First-principles data

* tetragonal europium orthovanadate [I4$_1$/amd, No. 141]: r2SCAN meta-GGA one-dimensional r.m.s. amplitude of vibration of europium atoms at 0 K 0.032 Å, one-dimensional r.m.s. amplitude of vibration of vanadium atoms at 0 K 0.037 Å, one-dimensional r.m.s. amplitude of vibration of oxygen atoms at 0 K 0.062 Å
* YAgSe$_2$ [P2$_1$2$_1$2$_1$, No. 19]: r2SCAN meta-GGA one-dimensional r.m.s. amplitude of vibration of silver atoms at 0 K 0.054 Å, one-dimensional r.m.s. amplitude of vibration of yttrium atoms at 0 K 0.042 Å, one-dimensional r.m.s. amplitude of vibration of selenium atoms at 0 K 0.044 Å
* MoPt2-type WPt$_2$: r2SCAN meta-GGA one-dimensional r.m.s. amplitude of vibration of tungsten atoms at 0 K 0.027 Å, one-dimensional r.m.s. amplitude of vibration of platinum atoms at 0 K 0.027 Å
* CaY$_2$S$_4$ [Fd-3m, No. 227]: r2SCAN+rVV10 one-dimensional r.m.s. amplitude of vibration of calcium atoms at 0 K 0.054 Å, one-dimensional r.m.s. amplitude of vibration of yttrium atoms at 0 K 0.043 Å, one-dimensional r.m.s. amplitude of vibration of sulfur atoms at 0 K 0.054 Å
* Zr2RuPtSb2 [I-42d]: r2SCAN meta-GGA one-dimensional r.m.s. amplitude of vibration of zirconium atoms at 0 K 0.034 Å, one-dimensional r.m.s. amplitude of vibration of ruthenium atoms at 0 K 0.032 Å, one-dimensional r.m.s. amplitude of vibration of platinum atoms at 0 K 0.029 Å, one-dimensional r.m.s. amplitude of vibration of antimony atoms at 0 K 0.032 Å
* Ba$_5$Dy$_8$Zn$_4$O$_{21}$ [I4/m, No. 87]: r2SCAN meta-GGA one-dimensional r.m.s. amplitude of vibration of barium atoms at 0 K 0.037 Å, one-dimensional r.m.s. amplitude of vibration of dysprosium atoms at 0 K 0.029 Å, one-dimensional r.m.s. amplitude of vibration of zinc atoms at 0 K 0.040 Å, one-dimensional r.m.s. amplitude of vibration of oxygen atoms at 0 K 0.058 Å
* Ca$_3$Sn$_2$S$_7$ [P6$_3$, No. 173]: r2SCAN+rVV10 one-dimensional r.m.s. amplitude of vibration of calcium atoms at 0 K 0.055 Å, one-dimensional r.m.s. amplitude of vibration of tin atoms at 0 K 0.040 Å, one-dimensional r.m.s. amplitude of vibration of sulfur atoms at 0 K 0.055 Å
* RbLiCrO$_4$ [P31c, No. 159]: r2SCAN meta-GGA one-dimensional r.m.s. amplitude of vibration of rubidium atoms at 0 K 0.054 Å, one-dimensional r.m.s. amplitude of vibration of lithium atoms at 0 K 0.084 Å, one-dimensional r.m.s. amplitude of vibration of chromium atoms at 0 K 0.044 Å, one-dimensional r.m.s. amplitude of vibration of oxygen atoms at 0 K 0.074 Å
* Dy3AlC [Pm-3m]: r2SCAN meta-GGA one-dimensional r.m.s. amplitude of vibration of dysprosium atoms at 0 K 0.036 Å, one-dimensional r.m.s. amplitude of vibration of aluminum atoms at 0 K 0.059 Å, one-dimensional r.m.s. amplitude of vibration of carbon atoms at 0 K 0.058 Å
* CoPtF$_6$ [R-3, No. 148]: r2SCAN+U one-dimensional r.m.s. amplitude of vibration of cobalt atoms at 0 K 0.041 Å, one-dimensional r.m.s. amplitude of vibration of platinum atoms at 0 K 0.029 Å, one-dimensional r.m.s. amplitude of vibration of fluorine atoms at 0 K 0.061 Å
* ilmenite-type ZnTiO3 [R-3]: r2SCAN meta-GGA one-dimensional r.m.s. amplitude of vibration of zinc atoms at 0 K 0.042 Å, one-dimensional r.m.s. amplitude of vibration of titanium atoms at 0 K 0.039 Å, one-dimensional r.m.s. amplitude of vibration of oxygen atoms at 0 K 0.054 Å
* FeCo$_3$ [P4/mmm, No. 123]: r2SCAN meta-GGA one-dimensional r.m.s. amplitude of vibration of iron atoms at 0 K 0.037 Å, one-dimensional r.m.s. amplitude of vibration of cobalt atoms at 0 K 0.038 Å
* half-Heusler MgPtSb [F-43m, No. 216]: r2SCAN meta-GGA one-dimensional r.m.s. amplitude of vibration of magnesium atoms at 0 K 0.057 Å, one-dimensional r.m.s. amplitude of vibration of platinum atoms at 0 K 0.033 Å, one-dimensional r.m.s. amplitude of vibration of antimony atoms at 0 K 0.035 Å
* LaCu3Ru4O12 [Im-3]: r2SCAN meta-GGA one-dimensional r.m.s. amplitude of vibration of lanthanum atoms at 0 K 0.033 Å, one-dimensional r.m.s. amplitude of vibration of copper atoms at 0 K 0.037 Å, one-dimensional r.m.s. amplitude of vibration of ruthenium atoms at 0 K 0.029 Å, one-dimensional r.m.s. amplitude of vibration of oxygen atoms at 0 K 0.055 Å
* LaGaOS$_2$ [Pbcm, No. 57]: r2SCAN meta-GGA one-dimensional r.m.s. amplitude of vibration of lanthanum atoms at 0 K 0.037 Å, one-dimensional r.m.s. amplitude of vibration of gallium atoms at 0 K 0.039 Å, one-dimensional r.m.s. amplitude of vibration of oxygen atoms at 0 K 0.055 Å, one-dimensional r.m.s. amplitude of vibration of sulfur atoms at 0 K 0.052 Å
* CaAl$_2$P$_2$ [P6$_3$/mmc, No. 194]: r2SCAN meta-GGA one-dimensional r.m.s. amplitude of vibration of calcium atoms at 0 K 0.051 Å, one-dimensional r.m.s. amplitude of vibration of aluminum atoms at 0 K 0.053 Å, one-dimensional r.m.s. amplitude of vibration of phosphorus atoms at 0 K 0.050 Å
* gamma-titanium monohydride [P4$_2$/mmc, No. 131]: r2SCAN meta-GGA one-dimensional r.m.s. amplitude of vibration of titanium atoms at 0 K 0.045 Å, one-dimensional r.m.s. amplitude of vibration of hydrogen atoms at 0 K 0.116 Å
* Al$_2$GeTe [I-42d, No. 122]: r2SCAN+rVV10 one-dimensional r.m.s. amplitude of vibration of aluminum atoms at 0 K 0.056 Å, one-dimensional r.m.s. amplitude of vibration of germanium atoms at 0 K 0.044 Å, one-dimensional r.m.s. amplitude of vibration of tellurium atoms at 0 K 0.039 Å
* monoclinic K₃NdAs₂S₈ [C2/c]: r2SCAN+rVV10 one-dimensional r.m.s. amplitude of vibration of potassium atoms at 0 K 0.076 Å, one-dimensional r.m.s. amplitude of vibration of neodymium atoms at 0 K 0.039 Å, one-dimensional r.m.s. amplitude of vibration of arsenic atoms at 0 K 0.045 Å, one-dimensional r.m.s. amplitude of vibration of sulfur atoms at 0 K 0.061 Å
* Mg$_4$In$_2$N [I4$_1$/amd, No. 141]: r2SCAN meta-GGA one-dimensional r.m.s. amplitude of vibration of magnesium atoms at 0 K 0.060 Å, one-dimensional r.m.s. amplitude of vibration of indium atoms at 0 K 0.040 Å, one-dimensional r.m.s. amplitude of vibration of nitrogen atoms at 0 K 0.058 Å
* marcasite-type osmium ditelluride: r2SCAN meta-GGA one-dimensional r.m.s. amplitude of vibration of osmium atoms at 0 K 0.026 Å, one-dimensional r.m.s. amplitude of vibration of tellurium atoms at 0 K 0.030 Å
* SrGd$_2$O$_4$ [Fd-3m, No. 227]: r2SCAN meta-GGA one-dimensional r.m.s. amplitude of vibration of strontium atoms at 0 K 0.040 Å, one-dimensional r.m.s. amplitude of vibration of gadolinium atoms at 0 K 0.032 Å, one-dimensional r.m.s. amplitude of vibration of oxygen atoms at 0 K 0.057 Å
* Zn$_3$Al$_2$SeS$_5$ [R3, No. 146]: r2SCAN meta-GGA one-dimensional r.m.s. amplitude of vibration of zinc atoms at 0 K 0.048 Å, one-dimensional r.m.s. amplitude of vibration of aluminum atoms at 0 K 0.052 Å, one-dimensional r.m.s. amplitude of vibration of selenium atoms at 0 K 0.043 Å, one-dimensional r.m.s. amplitude of vibration of sulfur atoms at 0 K 0.052 Å
* Sm$_3$SbO$_7$ [Cmcm, No. 63]: r2SCAN meta-GGA one-dimensional r.m.s. amplitude of vibration of samarium atoms at 0 K 0.033 Å, one-dimensional r.m.s. amplitude of vibration of antimony atoms at 0 K 0.028 Å, one-dimensional r.m.s. amplitude of vibration of oxygen atoms at 0 K 0.057 Å